{"formula": "In3WO6", "sg": "Pm", "xc": "DFT (r2SCAN)", "magnetic moment per atom [Bohr magnetons per atom]": 0.00}